Computed values

GaS (space group R-3m), holes by HSE06 + spin-orbit coupling → 300 K Seebeck coefficient when doped to 1e+18 carriers per cubic centimeter 490 uV/K, 300 K Seebeck coefficient when doped to 1e+19 carriers per cubic centimeter 294 uV/K, 300 K Seebeck coefficient when doped to 1e+20 carriers per cubic centimeter 118 uV/K, 300 K Seebeck coefficient when doped to 1e+21 carriers per cubic centimeter 26 uV/K
Cu2ZnSnTe2Se2 (space group Fmm2), electrons by HSE06 + spin-orbit coupling → 300 K Seebeck coefficient when doped to 1e+18 carriers per cubic centimeter -301 uV/K, 300 K Seebeck coefficient when doped to 1e+19 carriers per cubic centimeter -134 uV/K, 300 K Seebeck coefficient when doped to 1e+20 carriers per cubic centimeter -42 uV/K
monoclinic MgAl$_{2}$Te$_{2}$Se$_{2}$ (space group C2, no. 5), electrons as charge carriers by r2SCAN + spin-orbit coupling → 300 K Seebeck coefficient when doped to 1e+18 carriers per cubic centimeter -361 uV/K, 300 K Seebeck coefficient when doped to 1e+19 carriers per cubic centimeter -175 uV/K, 300 K Seebeck coefficient when doped to 1e+20 carriers per cubic centimeter -53 uV/K
orthorhombic BaSrMgP$_{2}$ (space group Cmc2$_{1}$, no. 36), electrons as charge carriers by HSE06 + spin-orbit coupling → 300 K Seebeck coefficient when doped to 1e+18 carriers per cubic centimeter -426 uV/K, 300 K Seebeck coefficient when doped to 1e+19 carriers per cubic centimeter -234 uV/K, 300 K Seebeck coefficient when doped to 1e+20 carriers per cubic centimeter -90 uV/K, 300 K Seebeck coefficient when doped to 1e+21 carriers per cubic centimeter -42 uV/K
Ba3ThSe7 (space group Imm2), electrons by HSE06 + spin-orbit coupling → 300 K Seebeck coefficient when doped to 1e+18 carriers per cubic centimeter -527 uV/K, 300 K Seebeck coefficient when doped to 1e+19 carriers per cubic centimeter -329 uV/K, 300 K Seebeck coefficient when doped to 1e+20 carriers per cubic centimeter -137 uV/K, 300 K Seebeck coefficient when doped to 1e+21 carriers per cubic centimeter -16 uV/K
Bi2Sn2Se5 (space group P-3m1), holes by r2SCAN + spin-orbit coupling (remark: The undoped crystal's own electrons and holes change the coefficient by 10 μV/K or more up to 10¹⁹ per cm³ at 300 K, up to 10²⁰ at 600 K and up to 10²⁰ at 900 K, and the second set's often at heavier doping and lower temperature too. Those values hang on the gap, and on giving electrons and holes the same relaxation time. r2SCAN usually makes a gap too narrow. HSE06 gives these bands a gap of 0.14 eV) → 300 K Seebeck coefficient when doped to 1e+18 carriers per cubic centimeter 120 uV/K, 300 K Seebeck coefficient when doped to 1e+19 carriers per cubic centimeter 220 uV/K, 300 K Seebeck coefficient when doped to 1e+20 carriers per cubic centimeter 168 uV/K, 300 K Seebeck coefficient when doped to 1e+21 carriers per cubic centimeter 64 uV/K
Fe3C-type Pt$_{3}$Si, electrons as charge carriers by r2SCAN + spin-orbit coupling (remark: The undoped crystal's own electrons and holes change the coefficient by 10 μV/K or more up to 10²¹ per cm³ at 300 K, up to 10²¹ at 600 K and up to 10²¹ at 900 K, and the second set's often at heavier doping and lower temperature too. Those values, of which some even have their sign reversed, hang on the overlap, and on giving electrons and holes the same relaxation time) → 300 K Seebeck coefficient when doped to 1e+18 carriers per cubic centimeter 4 uV/K, 300 K Seebeck coefficient when doped to 1e+19 carriers per cubic centimeter 4 uV/K, 300 K Seebeck coefficient when doped to 1e+20 carriers per cubic centimeter 2 uV/K, 300 K Seebeck coefficient when doped to 1e+21 carriers per cubic centimeter -11 uV/K
orthorhombic Ba$_{2}$CaWN$_{4}$ (space group Fddd, no. 70), free holes by HSE06 + spin-orbit coupling → 300 K Seebeck coefficient when doped to 1e+18 carriers per cubic centimeter 593 uV/K, 300 K Seebeck coefficient when doped to 1e+19 carriers per cubic centimeter 396 uV/K, 300 K Seebeck coefficient when doped to 1e+20 carriers per cubic centimeter 208 uV/K, 300 K Seebeck coefficient when doped to 1e+21 carriers per cubic centimeter 62 uV/K
orthorhombic Zr$_{3}$O$_{3}$N$_{2}$ (space group Cmcm, no. 63), free holes by HSE06 + spin-orbit coupling → 300 K Seebeck coefficient when doped to 1e+18 carriers per cubic centimeter 644 uV/K, 300 K Seebeck coefficient when doped to 1e+19 carriers per cubic centimeter 446 uV/K, 300 K Seebeck coefficient when doped to 1e+20 carriers per cubic centimeter 258 uV/K, 300 K Seebeck coefficient when doped to 1e+21 carriers per cubic centimeter 117 uV/K
monoclinic Ba$_{2}$CaGa$_{2}$As$_{4}$ (space group C2/m, no. 12), electrons as charge carriers by r2SCAN + spin-orbit coupling (remark: The undoped crystal's own electrons and holes change the coefficient by 10 μV/K or more up to 10¹⁸ per cm³ at 300 K, up to 10¹⁹ at 600 K and up to 10²⁰ at 900 K, and the second set's often at heavier doping and lower temperature too. Those values hang on the gap, and on giving electrons and holes the same relaxation time. r2SCAN usually makes a gap too narrow. HSE06 gives these bands a gap of 0.52 eV) → 300 K Seebeck coefficient when doped to 1e+18 carriers per cubic centimeter -358 uV/K, 300 K Seebeck coefficient when doped to 1e+19 carriers per cubic centimeter -226 uV/K, 300 K Seebeck coefficient when doped to 1e+20 carriers per cubic centimeter -107 uV/K, 300 K Seebeck coefficient when doped to 1e+21 carriers per cubic centimeter -12 uV/K
PtSe2 (space group R-3m), holes by HSE06 + spin-orbit coupling → 300 K Seebeck coefficient when doped to 1e+18 carriers per cubic centimeter 492 uV/K, 300 K Seebeck coefficient when doped to 1e+19 carriers per cubic centimeter 295 uV/K, 300 K Seebeck coefficient when doped to 1e+20 carriers per cubic centimeter 118 uV/K, 300 K Seebeck coefficient when doped to 1e+21 carriers per cubic centimeter 30 uV/K
orthorhombic SrAlH$_{5}$ (space group Pbcm, no. 57), free holes by r2SCAN + spin-orbit coupling → 300 K Seebeck coefficient when doped to 1e+18 carriers per cubic centimeter 449 uV/K, 300 K Seebeck coefficient when doped to 1e+19 carriers per cubic centimeter 257 uV/K, 300 K Seebeck coefficient when doped to 1e+20 carriers per cubic centimeter 120 uV/K, 300 K Seebeck coefficient when doped to 1e+21 carriers per cubic centimeter 117 uV/K
monoclinic Ba$_{2}$ZnSbP (space group P2$_{1}$/m, no. 11), free holes by r2SCAN + spin-orbit coupling (remark: The undoped crystal's own electrons and holes change the coefficient by 10 μV/K or more up to 10¹⁸ per cm³ at 600 K and up to 10¹⁹ at 900 K, and the second set's often at heavier doping and lower temperature too. Those values hang on the gap, and on giving electrons and holes the same relaxation time. r2SCAN usually makes a gap too narrow. HSE06 gives these bands a gap of 0.92 eV) → 300 K Seebeck coefficient when doped to 1e+18 carriers per cubic centimeter 389 uV/K, 300 K Seebeck coefficient when doped to 1e+19 carriers per cubic centimeter 203 uV/K, 300 K Seebeck coefficient when doped to 1e+20 carriers per cubic centimeter 75 uV/K, 300 K Seebeck coefficient when doped to 1e+21 carriers per cubic centimeter -11 uV/K
hexagonal CsDyS$_{2}$ (space group P6$_{3}$/mmc, no. 194), free holes by r2SCAN + spin-orbit coupling → 300 K Seebeck coefficient when doped to 1e+18 carriers per cubic centimeter 576 uV/K, 300 K Seebeck coefficient when doped to 1e+19 carriers per cubic centimeter 378 uV/K, 300 K Seebeck coefficient when doped to 1e+20 carriers per cubic centimeter 190 uV/K, 300 K Seebeck coefficient when doped to 1e+21 carriers per cubic centimeter 65 uV/K
monoclinic Na$_{2}$TeO$_{3}$ (space group P2$_{1}$/c, no. 14), free holes by r2SCAN + spin-orbit coupling → 300 K Seebeck coefficient when doped to 1e+18 carriers per cubic centimeter 563 uV/K, 300 K Seebeck coefficient when doped to 1e+19 carriers per cubic centimeter 366 uV/K, 300 K Seebeck coefficient when doped to 1e+20 carriers per cubic centimeter 180 uV/K, 300 K Seebeck coefficient when doped to 1e+21 carriers per cubic centimeter 41 uV/K
monoclinic C$_{2}$H$_{10}$Li$_{2}$N$_{2}$O$_{8}$S$_{2}$ (space group C2/c, no. 15), electrons as charge carriers by r2SCAN + spin-orbit coupling → 300 K Seebeck coefficient when doped to 1e+18 carriers per cubic centimeter -518 uV/K, 300 K Seebeck coefficient when doped to 1e+19 carriers per cubic centimeter -321 uV/K, 300 K Seebeck coefficient when doped to 1e+20 carriers per cubic centimeter -136 uV/K, 300 K Seebeck coefficient when doped to 1e+21 carriers per cubic centimeter -27 uV/K
tetragonal SrTe$_{2}$ (space group I4/mcm, no. 140), electrons as charge carriers by r2SCAN + spin-orbit coupling (remark: The undoped crystal's own electrons and holes change the coefficient by 10 μV/K or more up to 10¹⁸ per cm³ at 600 K and up to 10¹⁹ at 900 K, and the second set's often at heavier doping and lower temperature too. Those values hang on the gap, and on giving electrons and holes the same relaxation time. r2SCAN usually makes a gap too narrow. HSE06 gives these bands a gap of 0.84 eV) → 300 K Seebeck coefficient when doped to 1e+18 carriers per cubic centimeter -605 uV/K, 300 K Seebeck coefficient when doped to 1e+19 carriers per cubic centimeter -408 uV/K, 300 K Seebeck coefficient when doped to 1e+20 carriers per cubic centimeter -223 uV/K, 300 K Seebeck coefficient when doped to 1e+21 carriers per cubic centimeter -96 uV/K
rhombohedral RbAsF$_{6}$ (space group R$\bar{3}$, no. 148), electrons as charge carriers by HSE06 + spin-orbit coupling → 300 K Seebeck coefficient when doped to 1e+18 carriers per cubic centimeter -464 uV/K, 300 K Seebeck coefficient when doped to 1e+19 carriers per cubic centimeter -270 uV/K, 300 K Seebeck coefficient when doped to 1e+20 carriers per cubic centimeter -104 uV/K, 300 K Seebeck coefficient when doped to 1e+21 carriers per cubic centimeter -25 uV/K
monoclinic Ga$_{2}$Te$_{2}$Se (space group Cc, no. 9), electrons as charge carriers by HSE06 + spin-orbit coupling → 300 K Seebeck coefficient when doped to 1e+18 carriers per cubic centimeter -387 uV/K, 300 K Seebeck coefficient when doped to 1e+19 carriers per cubic centimeter -200 uV/K, 300 K Seebeck coefficient when doped to 1e+20 carriers per cubic centimeter -110 uV/K, 300 K Seebeck coefficient when doped to 1e+21 carriers per cubic centimeter -66 uV/K
tetragonal Cd$_{2}$GeSiP$_{4}$ (space group I$\bar{4}$, no. 82), electrons as charge carriers by r2SCAN + spin-orbit coupling → 300 K Seebeck coefficient when doped to 1e+18 carriers per cubic centimeter -450 uV/K, 300 K Seebeck coefficient when doped to 1e+19 carriers per cubic centimeter -266 uV/K, 300 K Seebeck coefficient when doped to 1e+20 carriers per cubic centimeter -138 uV/K, 300 K Seebeck coefficient when doped to 1e+21 carriers per cubic centimeter -44 uV/K
orthorhombic ordered Hg$_{0.5}$Zn$_{0.5}$Se (space group Pmn2$_{1}$, no. 31), electrons as charge carriers by r2SCAN + spin-orbit coupling (remark: The undoped crystal's own electrons and holes change the coefficient by 10 μV/K or more up to 10¹⁸ per cm³ at 600 K and up to 10¹⁸ at 900 K, and the second set's often at heavier doping and lower temperature too. Those values hang on the gap, and on giving electrons and holes the same relaxation time. r2SCAN usually makes a gap too narrow. HSE06 gives these bands a gap of 0.82 eV) → 300 K Seebeck coefficient when doped to 1e+18 carriers per cubic centimeter -137 uV/K, 300 K Seebeck coefficient when doped to 1e+19 carriers per cubic centimeter -46 uV/K
monoclinic Cs$_{2}$GeSe$_{4}$ (space group C2/m, no. 12), electrons as charge carriers by HSE06 + spin-orbit coupling → 300 K Seebeck coefficient when doped to 1e+18 carriers per cubic centimeter -580 uV/K, 300 K Seebeck coefficient when doped to 1e+19 carriers per cubic centimeter -382 uV/K, 300 K Seebeck coefficient when doped to 1e+20 carriers per cubic centimeter -189 uV/K, 300 K Seebeck coefficient when doped to 1e+21 carriers per cubic centimeter -23 uV/K
MgSnN2 (space group Pna21), electrons by r2SCAN + spin-orbit coupling → 300 K Seebeck coefficient when doped to 1e+18 carriers per cubic centimeter -278 uV/K, 300 K Seebeck coefficient when doped to 1e+19 carriers per cubic centimeter -110 uV/K, 300 K Seebeck coefficient when doped to 1e+20 carriers per cubic centimeter -30 uV/K
triclinic LaCuW$_{2}$O$_{8}$ (space group P$\bar{1}$, no. 2), electrons as charge carriers by r2SCAN + spin-orbit coupling (remark: The undoped crystal's own electrons and holes change the coefficient by 10 μV/K or more up to 10¹⁸ per cm³ at 900 K, and the second set's often at heavier doping and lower temperature too. Those values hang on the gap, and on giving electrons and holes the same relaxation time. r2SCAN usually makes a gap too narrow. HSE06 gives these bands a gap of 2.64 eV) → 300 K Seebeck coefficient when doped to 1e+18 carriers per cubic centimeter -704 uV/K, 300 K Seebeck coefficient when doped to 1e+19 carriers per cubic centimeter -506 uV/K, 300 K Seebeck coefficient when doped to 1e+20 carriers per cubic centimeter -308 uV/K, 300 K Seebeck coefficient when doped to 1e+21 carriers per cubic centimeter -113 uV/K